Simulation summary

At the HSE06 hybrid DFT level, Ba3Si6O12N2 [P-3] (temperature: 300) shows a phonon thermal conductivity along c at 300 K from Boltzmann transport calculations with the HSE06 hybrid functional of 1.62 W/(m·K).